crystal	space group	system	functional	remark	result
NaLi2AgHfS4	P-42m	-	r2SCAN+D3(BJ)	-	mean electronic dielectric constant ε$_{∞}$ 3.703; isotropically averaged refractive index n(λ → ∞) 1.924; refractive index difference n$_{e}$ − n$_{o}$ 0.164
Y$_{4}$TeSe$_{3}$F$_{4}$	Cm	-	r²SCAN	-	mean electronic dielectric constant ε$_{∞}$ 5.388; isotropically averaged refractive index n(λ → ∞) 2.321
CsLaTe$_{2}$	R3m	-	r2SCAN+D3(BJ)-ATM	-	mean electronic dielectric constant ε$_{∞}$ 5.394; isotropically averaged refractive index n(λ → ∞) 2.322; refractive index difference n$_{e}$ − n$_{o}$ -0.250
Cs$_{3}$SO$_{4}$F	P$\bar{4}$3m	-	GGA-PBEsol	-	mean electronic dielectric constant ε$_{∞}$ 2.471; isotropically averaged refractive index n(λ → ∞) 1.572; refractive index difference n$_{e}$ − n$_{o}$ 0.000
Sr$_{2}$CdH$_{6}$	Fm$\bar{3}$m	on the lattice of Ba2CdH6	GGA-PBEsol	doubtful	mean electronic dielectric constant ε$_{∞}$ 5.626; isotropically averaged refractive index n(λ → ∞) 2.372
Ag2GaBSe3S	P1	-	GGA-PBEsol	doubtful	mean electronic dielectric constant ε$_{∞}$ 9.192; isotropically averaged refractive index n(λ → ∞) 3.032
BaNbSbO$_{6}$	Cm	-	r²SCAN	-	mean electronic dielectric constant ε$_{∞}$ 3.686; isotropically averaged refractive index n(λ → ∞) 1.920
ordered GaInTe$_{0.5}$S$_{1.5}$Se	P1	-	GGA-PBEsol	doubtful	mean electronic dielectric constant ε$_{∞}$ 7.871; isotropically averaged refractive index n(λ → ∞) 2.805